Crystal	Space group	Case	Method	Remark	Result
Sr₃EuRhO₆(022̄1) surface	No. 167	top layer O, then SrEuO (out of SrEuO₂) and O, from the bulk band edges	HSE06	-	electron affinity 1.80 eV
vendidaite (Al₂(SO₄)(OH)₃Cl·6H₂O)	-	(010) surface plane, top layer 2 H, then 2 O, from the bulk band edges	r2SCAN+rVV10	-	ionization energy 7.53 eV
ScIn₂Se₄	No. 166	-	r2SCAN+rVV10	-	layer strain when freed -0.2 %; layer spacing in the crystal 13.58 Å; shortest contact between layers 3.80 Å
SrRu₂O₈(0001) surface	No. 148	top layer O, then 3 O	r²SCAN	-	outer atoms move out from slab middle (O) -0.05 Å
Ca₂Ge₃O₈	No. 12	Ge_Ca, optimal growth conditions for forming the defect	r2SCAN with HSE06 band edges	further charges may be stable	formation energy with Fermi level in mid gap 1.34 eV
CsNiCl₃(213̄0) surface	No. 194	top layer Cl, then Cl, Cs and Cl	r2SCAN+U+rVV10	-	filled surface states above valence top 0.67 eV; empty surface states below conduction bottom 0.14 eV; tensile surface stress averaged over directions -0.1 N/m
inverse Heusler Fe₂NiSi(110) surface	-	top layer Fe₂NiSi, then Fe₂NiSi	r²SCAN	-	surface energy 2.05 J/m2
SrMg₂Au	No. 63	Vac_Au⁰, Au-rich	r²SCAN	-	unrelaxed formation energy 2.37 eV
W₃CoB₃(001) surface	No. 63	top layer a half-occupied layer of Co, then WB	r²SCAN	-	work function 4.70 eV
millerite (NiS)	R3m	(02-21) surface, ending in Ni over 2 S and, on the other side, ending in S over 2 Ni	r²SCAN	-	mean surface energy 0.65 J/m²; mean tensile surface stress averaged over directions 1.4 N/m
monoclinic SrAl₂O₄(001) surface	-	top layer SrO, then SrO, from the bulk band edges	HSE06	-	electron affinity 0.58 eV
TaSeS	No. 164	-	r2SCAN+rVV10	-	states at Fermi level with spin-orbit coupling 0.59 per eV per atom
ZnBeO₂(110) surface	No. 122	top layer O, then ZnBe, from the bulk band edges	HSE06	-	ionization energy 7.44 eV
Sc₂Te₃	No. 70	Liᵢ, optimal growth conditions for forming the defect	r2SCAN+rVV10 with HSE06 band edges	-	formation energy with Fermi level at valence band top (charge +1) -0.45 eV; formation energy with Fermi level at valence band top (charge 0) 0.14 eV
CuGa₂S₄(100) surface	No. 111	top layer a half-occupied layer of Ga, then 2 S	r²SCAN	-	tensile surface stress averaged over directions -0.2 N/m
HgCd2S3	Cmc21	S on Hg's site	HSE06	-	transition level above valence band (-1/-2) 1.61 eV; transition level below conduction band (-1/-2) 0.00 eV
BaNi2(AsO4)2	R-3	(0001) surface, ending in half a plane of Ba over O	r2SCAN+U	-	surface energy 0.60 J/m2
alpha-quartz SiO₂	-	As_Si-Zr_Si associate	HSE06	-	binding energy (positive if they attract) (Fermi level at the valence band's top) 0.25 eV; binding energy (positive if they attract) (Fermi level at mid-gap) 0.25 eV; binding energy (positive if they attract) (between neutral defects) 0.36 eV
TaVGaC	P63/mmc	random alloy	r²SCAN	-	volume 13.1 Å³/atom
BaPr₂Sc₂O₇	No. 136	Vac_Sc	r2SCAN with HSE06 band edges	-	unpaired electrons (charge +3) 0.00; unpaired electrons (charge +2) 1; unpaired electrons (charge +1) 0.00; unpaired electrons (charge -2) 1; unpaired electrons (charge -3) 0.00
SrₓCa₁₋ₓV₃O₇ (x = 0.375)	No. 62	random substitutional alloy	r2SCAN+U	-	mean nearest neighbour distances (Sr–O) 2.53 Å; mean nearest neighbour distances (Ca–O) 2.43 Å
CaLu₂O₄	No. 62	Zr_Lu, Wyck. 4c, x/a = 0.08, y/b = 0.25, z/c = 0.89	r2SCAN with HSE06 band edges	further charges may be stable	unpaired electrons (charge +1) 0.00; unpaired electrons (charge 0) 1
baddeleyite-type HfO₂	-	Vac_O	HSE06	-	transition level above valence band (-1/-2) 5.64 eV; transition level below conduction band (-1/-2) 0.05 eV
AgHfO(PO₄)	No. 15	(100) surface plane, top layer O, then O and AgHfOP, from the bulk band edges	HSE06	-	ionization energy 7.33 eV
defect chalcopyrite ZnGa₂Se₄	-	Gaᵢ	r2SCAN with HSE06 band edges	-	transition level above valence band (+3/+1) 1.44 eV; transition level below conduction band (+3/+1) 1.08 eV; transition level above valence band (+1/0) 2.45 eV; transition level below conduction band (+1/0) 0.06 eV
CuScZrS₄(001) surface	No. 74	top layer a half-occupied layer of Cu, then Zr₂S₄	r²SCAN	-	work function 4.40 eV
ZrPtZn₅(112) surface	No. 123	top layer 2 Zn, then ZrPtZn	r²SCAN	-	work function 4.08 eV
Ba2TmCu3O6	P4/mmm	(102) surface, ending in half a plane of Tm over O, from the bulk band edges	r²SCAN	4f levels left out	ionization energy 3.82 eV
YIrAl(101) surface	No. 62	top layer YIr, then Y	r²SCAN	-	surface energy 1.39 J/m2
Ba₂InAlO₅(0001) surface	No. 194	top layer Al, then 3 O, from the bulk band edges	r²SCAN	-	ionization energy 4.71 eV
SrCaAuBi(110) surface	No. 216	top layer SrCaAuBi, then SrCaAuBi, from the bulk band edges	r2SCAN+rVV10	-	ionization energy 3.31 eV
HfSiO4	I41/amd	B on Si's site next to Ti on Hf's site	HSE06	the host may rearrange around B_Si–Ti_Hf(+1); the host may rearrange around B_Si–Ti_Hf(+2)	transition level above valence band (+2/+1) 0.16 eV; transition level below conduction band (+2/+1) 7.08 eV